{"formula": "MgCd2HgS4", "sg": "I-42m", "case": "Cu incorporated on the Mg sublattice (Cu_Mg), 1 out of 4", "xc": "PBEsol", "remark": "doubtful", "net spin magnetic moment per cell [Bohr magnetons]": 0.404, "largest atomic spin magnetic moment [Bohr magnetons]": 0.132}
{"formula": "Li2Cu2TeO6", "sg": "C2/m", "case": "neutral antisite Cu on the Li sublattice (Cu_Li), 33-atom supercell", "xc": "optPBE-vdW", "net spin magnetic moment per cell [Bohr magnetons]": 0.001, "largest atomic spin magnetic moment [Bohr magnetons]": 0.541}
{"formula": "Rb4Au2SbBi", "sg": "Amm2", "case": "Mn incorporated on the Au sublattice (Mn_Au), 1 out of 8", "xc": "PBEsol", "net spin magnetic moment per cell [Bohr magnetons]": 4, "largest atomic spin magnetic moment [Bohr magnetons]": 3.854}
{"formula": "β-YPS", "case": "Cr incorporated on the Si sublattice (Cr_Si), Cr doping level: 10%", "xc": "TASK", "net spin magnetic moment per cell [Bohr magnetons]": 2, "largest atomic spin magnetic moment [Bohr magnetons]": 1.972}
{"formula": "Ba2IrZnO6", "sg": "Fm-3m", "case": "S incorporated on the O sublattice (S_O), S doping level: 16.7%", "xc": "optB88-vdW", "remark": "not the ground state", "net spin magnetic moment per cell [Bohr magnetons]": 2.994, "largest atomic spin magnetic moment [Bohr magnetons]": 1.312}
{"formula": "Ga3NPAs", "sg": "P3m1", "case": "Si incorporated on the As sublattice (Si_As) (site 1 of 2), 1 out of 8", "xc": "r²SCAN", "remark": "doubtful: the moment doesn't fit the electron count, so bands are partly filled on this k-mesh", "net spin magnetic moment per cell [Bohr magnetons]": 0.776, "largest atomic spin magnetic moment [Bohr magnetons]": 0.120}
{"formula": "CrPSe4", "sg": "P-1", "case": "neutral interstitial Li (Li_i), 36-atom supercell", "xc": "rVV10", "remark": "doubtful: the moment doesn't fit the electron count, so bands are partly filled on this k-mesh", "net spin magnetic moment per cell [Bohr magnetons]": 17.85, "largest atomic spin magnetic moment [Bohr magnetons]": 2.931}
{"formula": "Ga3AlPAs3", "sg": "P3m1", "case": "neutral vacancy on the Ga sublattice (V_Ga) (next to 3 As and 1 P), 32-atom supercell", "xc": "PBEsol+SOC", "remark": "doubtful", "net spin magnetic moment per cell [Bohr magnetons]": 0.918}
{"formula": "CdZnSSe", "sg": "P-4m2", "case": "Cu incorporated on the Zn sublattice (Cu_Zn) (next to 4 S), 1 out of 8", "xc": "r²SCAN", "net spin magnetic moment per cell [Bohr magnetons]": 0.998, "largest atomic spin magnetic moment [Bohr magnetons]": 0.386}
{"formula": "monoclinic dibarium titanate", "case": "Lu incorporated on the Ti sublattice (Lu_Ti), 1 out of 4", "xc": "PBEsol", "net spin magnetic moment per cell [Bohr magnetons]": 1, "largest atomic spin magnetic moment [Bohr magnetons]": 0.460}
{"formula": "wurtsalt ZnZrN2", "case": "Si incorporated on the N sublattice (Si_N) (6-fold site), 1 out of 18", "xc": "AM05", "net spin magnetic moment per cell [Bohr magnetons]": 0.998, "largest atomic spin magnetic moment [Bohr magnetons]": 0.190}
{"formula": "KCr3S5", "sg": "C2/m", "case": "Cd incorporated on the Cr sublattice (Cd_Cr) (site 1 of 4), 1 out of 12", "xc": "LDA", "remark": "not the ground state", "net spin magnetic moment per cell [Bohr magnetons]": 32, "largest atomic spin magnetic moment [Bohr magnetons]": 3.269}
{"formula": "Al2PAs", "sg": "Pca21", "case": "neutral P vacancy, 32-atom cell", "xc": "r2SCAN+D3(BJ)", "net spin magnetic moment per cell [Bohr magnetons]": 1, "largest atomic spin magnetic moment [Bohr magnetons]": 0.128}
{"formula": "tungstia (WO3)", "sg": "P-42_1m", "case": "Ru incorporated on the W sublattice (Ru_W), 1 out of 8", "xc": "MS-PBEl", "net spin magnetic moment per cell [Bohr magnetons]": 2, "largest atomic spin magnetic moment [Bohr magnetons]": 1.018}
{"formula": "GaSF", "case": "neutral vacancy on the Ga sublattice (V_Ga) in a sheet, 48-atom supercell", "xc": "PBEsol", "net spin magnetic moment per cell [Bohr magnetons]": 3, "largest atomic spin magnetic moment [Bohr magnetons]": 0.614}
{"formula": "AlF3", "sg": "Pm-3m", "case": "Ge substituting for Al, 1 in 16", "xc": "vdW-DF-cx", "net spin magnetic moment per cell [Bohr magnetons]": 1, "largest atomic spin magnetic moment [Bohr magnetons]": 0.459}
{"formula": "KEuSiS4", "sg": "P21/m", "case": "Al substituting for Si, 1 in 4", "xc": "HSE06", "remark": "doubtful", "net spin magnetic moment per cell [Bohr magnetons]": 26.5}
{"formula": "CaZnPH", "sg": "P63mc", "case": "neutral H vacancy, 32-atom cell", "xc": "LDA", "remark": "doubtful: the moment doesn't fit the electron count, so bands are partly filled on this k-mesh", "net spin magnetic moment per cell [Bohr magnetons]": 0.886, "largest atomic spin magnetic moment [Bohr magnetons]": 0.297}
{"formula": "Co3Al3Si", "sg": "R-3m", "case": "As substituting for Si, 1 in 4", "xc": "LDA", "remark": "doubtful", "net spin magnetic moment per cell [Bohr magnetons]": 0.008}
{"formula": "Nb2Si25C27", "sg": "I-4m2", "case": "middle pair", "xc": "PBEsol", "remark": "doubtful: the moment doesn't fit the electron count, so bands are partly filled on this k-mesh", "net spin magnetic moment per cell [Bohr magnetons]": 0.518, "largest atomic spin magnetic moment [Bohr magnetons]": 0.101}
{"formula": "Sr3CaS4", "sg": "Cmmm", "case": "As incorporated on the S sublattice (As_S) (next to 1 Ca and 5 Sr), 1 out of 16", "xc": "PBEsol", "net spin magnetic moment per cell [Bohr magnetons]": 1, "largest atomic spin magnetic moment [Bohr magnetons]": 0.513}
{"formula": "B8 magnesium telluride", "case": "Ge incorporated on the Te sublattice (Ge_Te), Ge doping level: 6.25%", "xc": "vdW-DF-cx", "net spin magnetic moment per cell [Bohr magnetons]": 2, "largest atomic spin magnetic moment [Bohr magnetons]": 0.856}
{"formula": "scheelite-type strontium molybdate(VI)", "sg": "I4_1/a", "case": "In incorporated on the Sr sublattice (In_Sr), 1 out of 4", "xc": "AM05", "net spin magnetic moment per cell [Bohr magnetons]": 0.959, "largest atomic spin magnetic moment [Bohr magnetons]": 0.393}
{"formula": "Sc2In3N5", "sg": "R3m", "case": "neutral Sc vacancy (site 2 of 2), 30-atom cell", "xc": "HSE06", "net spin magnetic moment per cell [Bohr magnetons]": 3, "largest atomic spin magnetic moment [Bohr magnetons]": 0.593}
{"formula": "H4MnAs3NS6", "sg": "R3", "case": "P substituting for N, 1 in 4", "xc": "r2SCAN+rVV10", "net spin magnetic moment per cell [Bohr magnetons]": 20, "largest atomic spin magnetic moment [Bohr magnetons]": 4.447}
{"formula": "La3YO6", "sg": "R-3", "case": "P incorporated on the O sublattice (P_O) (site 1 of 2), 1 out of 24", "xc": "r²SCAN", "net spin magnetic moment per cell [Bohr magnetons]": 1, "largest atomic spin magnetic moment [Bohr magnetons]": 0.527}
{"formula": "ferroelectric LiTaO3", "sg": "R3c", "case": "Ca substituting for Li, 1 in 8", "xc": "PBEsol", "remark": "doubtful", "net spin magnetic moment per cell [Bohr magnetons]": 0.117, "largest atomic spin magnetic moment [Bohr magnetons]": 0.024}
{"formula": "Cs2MnSe2", "sg": "Ibam", "case": "Sb incorporated on the Se sublattice (Sb_Se), 1 out of 12", "xc": "r²SCAN", "remark": "not the ground state", "net spin magnetic moment per cell [Bohr magnetons]": 29, "largest atomic spin magnetic moment [Bohr magnetons]": 4.450}
{"formula": "Ba5Ta4O15", "sg": "P-3m1", "case": "Na incorporated on the Ba sublattice (Na_Ba) (site 1 of 3), 1 out of 5", "xc": "HLE17", "remark": "doubtful", "net spin magnetic moment per cell [Bohr magnetons]": 0.996}
{"formula": "Cs2AgNbSe4", "sg": "Fddd", "case": "Ti substituting for Nb, 1 in 4", "xc": "r²SCAN", "remark": "doubtful", "net spin magnetic moment per cell [Bohr magnetons]": 0.999}
{"formula": "Fr2SiCl6", "sg": "Fm-3m", "case": "S incorporated on the Cl sublattice (S_Cl), 1 out of 24", "xc": "r2SCAN+D3(BJ)", "net spin magnetic moment per cell [Bohr magnetons]": 1, "largest atomic spin magnetic moment [Bohr magnetons]": 0.533}
{"formula": "Cs2LiMnO4", "sg": "Cmc2_1", "case": "F incorporated on the O sublattice (F_O) (site 2 of 3), 1 out of 16", "xc": "r2SCAN+rVV10", "net spin magnetic moment per cell [Bohr magnetons]": 9, "largest atomic spin magnetic moment [Bohr magnetons]": 2.364}